Computed values

When the gas-phase ligand exchange CuCl + AlH(CH3)2 → CuH + Al(CH3)2Cl is calculated with transition-state theory with Eckart tunneling on PBE0-D3(BJ)//ωB97X-D3(BJ) (remark: not checked against measurements; in ωB97M-V at 300 °C it's limited by collisions, so only an upper bound; overstated, as the saddle lies below the reactants; the pair may be trapped as a complex), the log10 k at 100 °C (high-pressure limit, k in cm³ molecule⁻¹ s⁻¹) is -9.4, the log10 k at 200 °C (high-pressure limit, k in cm³ molecule⁻¹ s⁻¹) is -9.4, the log10 k at 300 °C (high-pressure limit, k in cm³ molecule⁻¹ s⁻¹) is -9.3 and the log10 k at 400 °C (high-pressure limit, k in cm³ molecule⁻¹ s⁻¹) is -9.3.
When an In atom (neighbours O at 2.10, 2.14, 2.18, 2.20, 2.22 and 2.28 Å; nearest metal Ga at 2.86 Å; 4.01 Å from the defect) at an O vacancy (charge +1; the missing O was bonded to 2 In and 1 Ga; nearest metals In at 2.4 Å, In at 2.5 Å, Ga at 3.1 Å, Ga at 3.1 Å and In at 3.5 Å) in amorphous InGaZnO4 of low density (5.24 g/cm³) is calculated with LAK on r²SCAN geometries (remark: not checked against measurements; a learned potential made the glass; the isotropic part lacks core polarization; this form is never the stable one in HSE06), the isotropic hyperfine parameter a for In-115 is 127 MHz, the ¹¹⁵In hyperfine interaction along the principal axis of weakest coupling is 124 MHz, the ¹¹⁵In hyperfine coupling tensor principal component (intermediate in magnitude) is 124 MHz and the ¹¹⁵In A-tensor principal value (largest by absolute value) is 134 MHz.
We ran HSE06-D3(BJ)//r²SCAN+rVV10 on the reaction N-H* + SiH3Cl → N-SiH3* + HCl on amorphous Si₃N₄ film surface with NH₂ and NH site densities of 4.3 and 4.3 nm⁻², respectively (1.16 nm² periodic slab model) (remark: not checked against measurements; its edge-sharing tetrahedra may be unusually reactive; one patch of a glass that a learned potential made; the adsorbed by-product has given its proton to another atom; the slab has a lower form) and found that its final-state energy with products adsorbed, relative to reactants at infinite separation is -1.06 eV and its energy cost of desorbing the volatile by-product is 1.15 eV.
When the Br⁺ + Hf + 2e⁻ channel in the electron ionization of gas-phase HfBr is calculated with CCSD(T)//ωB97X-D3(BJ) (remark: not checked against measurements; includes a large, rough spin-orbit shift; an atom's spin-orbit lowering may be too small), the minimum energy thermochemically required for the reaction at 0 K is 16.05 eV.
We ran r²SCAN on an O atom (bonded to 3 Ga; 2.46 Å from the defect) at an O vacancy holding one H (charge -1; as H on metal; the missing O was bonded to 4 Ga; nearest metals Ga at 1.9 Å, Ga at 2.1 Å, Ga at 2.2 Å, Ga at 2.3 Å and Ga at 3.2 Å) in amorphous Ga2O3 (remark: not checked against measurements; a learned potential made the glass; metals trap two of the electrons, and in HSE06 such forms are almost never as stable as charge +1; without the cell's charged background, about 0.2 eV higher per unit of positive charge; with the core hole its sign may differ) and found that its O 1s binding energy shift in the initial-state approximation, relative to the O mean in the pristine film is -0.31 eV and its initial-state ΔBE(O 1s) vs. the same atom without the defect is -0.63 eV.
We ran transition-state theory on PBEsol with r²SCAN+rVV10's prefactor on isolated Co(ads) at step B (triangular microfacet) of Cu(111) (remark: the same calculation in r2SCAN+rVV10 missed its lab check on barriers; only a scale, as the barrier is under 3 kT) and found that its intralayer hop rate per path on the terrace, 25 °C is 2.4e+11 s⁻¹, its intralayer hop rate per path on the terrace, 100 °C is 3.7e+11 s⁻¹, its intralayer hop rate per path on the terrace, 250 °C is 6e+11 s⁻¹ and its intralayer hop rate per path on the terrace, 400 °C is 7.9e+11 s⁻¹.
When a single gas-phase pair of neutral P and Sn atoms (lowest-lying state found, measured from the free-atom dissociation limit) is calculated with scalar-relativistic LDA (remark: not checked against measurements), the V(r = 0.25 Å) is 7982.1 eV, the V(r = 0.3 Å) is 5320.4 eV, the V(r = 0.35 Å) is 3680.5 eV, the V(r = 0.4 Å) is 2584.5 eV, the V(r = 0.45 Å) is 1863.1 eV and the V(r = 0.5 Å) is 1378.5 eV.
We ran LAK with a full core hole on r²SCAN geometries on an O atom (of a hydroxyl; neighbours Zn at 1.92 Å (which has 4 O), In at 2.18 Å (5 O); H at 0.990 Å; 0.99 Å from the defect) at interstitial H (charge +1; as a hydroxyl; nearest metals Zn at 2.4 Å, In at 2.5 Å, Ga at 2.5 Å, Ga at 2.5 Å and Zn at 2.6 Å) in a-InGaZnO (In:Ga:Zn = 2:1:2) (broadening of 1 eV, energy axis shifted so the ZnO peak matches experiment) (remark: not checked against measurements; a learned potential made the glass) and found that its oxygen K-shell absorption cross-section σ at the spectrum's only peak is 1.51 Mb.
We ran harmonic transition-state theory on optB88-vdW//rev-vdW-DF2 on the step c-[CH(SiCl)CHCHCHCH](ad) → c-[CH(Si)CHCHCHCH](ad) + Cl(ad) on the Si-terminated (011) facet of IrSi (b < a < c) (remark: the same calculation in rev-vdW-DF2 missed its lab check on barriers; the saddle is mainly another motion than the bond's breaking) and found that its log10(k1/s⁻¹), forward step, T = 200 °C is 6.4, its log10(k1/s⁻¹), forward step, T = 300 °C is 7.6, its log10(k1/s⁻¹), forward step, T = 400 °C is 8.5 and its log10 of the reverse rate coefficient in s⁻¹ per surface site at 300 °C, for unit coverages of the reacting species is 6.6.
We ran harmonic transition-state theory on rev-vdW-DF2 on CHCHO(ads) → C₂H₂(ads) + O(ads) on the Ru(0001) surface (remark: this method missed its lab check on barriers) and found that its log10(k1/s⁻¹), forward step, T = 200 °C is 3.1, its log10(k1/s⁻¹), forward step, T = 300 °C is 4.8, its log10(k1/s⁻¹), forward step, T = 400 °C is 6.0 and its log10 of the reverse rate coefficient in s⁻¹ per surface site at 300 °C, for unit coverages of the reacting species is -5.1.
We ran PBEsol + Landauer transport on the (10-13) twin grain boundary in WC-structured MoP (remark: the same calculation in r2SCAN missed its lab check on pure metals' clean boundaries) and found that its Sharvin-corrected specific resistance is 1.42 fΩ m², its electron reflection coefficient R (mean) is 51.4 % and its Landauer conductance per unit cross-sectional area is 0.3618 ×10¹⁵ S/m².
When H at an interstitial site in amorphous Ga-Zn oxide (Ga:Zn = 5:1 at. ratio) (H attached to both Zn (1.71 Å) and Ga (1.74 Å), 2.37 Å from the closest O, charge state q = -1) is calculated with r²SCAN (remark: a learned potential made the glass; this method's wavenumbers just missed their lab check), the highest harmonic wavenumber of H is 1524 cm-1 and the net Bader charge of H is -0.49 e.
We ran PBEsol (partly with r²SCAN force constants) + T-matrix and Boltzmann transport on V_Si in 4H-SiC (4H structure, h site of the Si sublattice, defect charge +2, 1 × 10^20 defects per cm³, scattering by free carriers omitted) (remark: the same calculation in r2SCAN missed its lab check on dopants that give free carriers; the defect's scattering is probably a little low; the change in the bonds probably reaches beyond the atoms calculated; from a small supercell, whose images affect the defect strongly; a lower structure may have been missed; this charge state may not be the stable one; sensitive to a small gap between the defect's levels) and found that its average phonon-defect scattering rate at 2 THz is 2.3 ns⁻¹, its average phonon-defect scattering rate at 3 THz is 12 ns⁻¹, its average phonon-defect scattering rate at 4 THz is 39 ns⁻¹, its average phonon-defect scattering rate at 6 THz is 200 ns⁻¹, its average phonon-defect scattering rate at 8 THz is 250 ns⁻¹ and its average phonon-defect scattering rate at 12 THz is 160 ns⁻¹.
When molybdenum incorporated on the hafnium sublattice in baddeleyite-type HfO₂ (charge +1, spin 1/2, about C1 symmetry, nucleus: Hf with 7 O at 2.04 to 2.23 Å, 3.41 Å from the atom with the most spin) is calculated with DD-PBE0 on HSE06 geometries, the ∫(ρ↑ − ρ↓) dV over the atom's Voronoi cell is 0.005 electrons.
When H at an interstitial site in amorphous In-Ga oxide (In:Ga = 1:2 at. ratio) (EF at the CBM, referenced to ½H₂) is calculated with HISS (remark: a learned potential made the glass; not checked against measurements), the sample-to-sample standard deviation of the lowest-energy-site formation energy, charge state +1 is 0.20 eV and the sample-to-sample spread (1σ) in the formation energy at the most stable site for charge -1, taking only the hydride form for charge -1 is 0.12 eV.
We ran harmonic transition-state theory on rev-vdW-DF2 on the reaction Mo(CH2CHCH2)Cp(CO)2* → Mo(cyclo[CCHCHCHCH])(CH2CHCH2)(CO)2* + H* on Mo(110) precovered with 1.7 CH2CHCH2 per nm² (periodic surface cell of 1.75 square nanometres) (remark: this method missed its lab check on clean surfaces' barriers; may be too fast, as any rise to the separated fragments isn't counted) and found that its base-10 logarithm of the reaction probability per incident gas molecule at 300 °C, if not blocked by the layer is 0.0.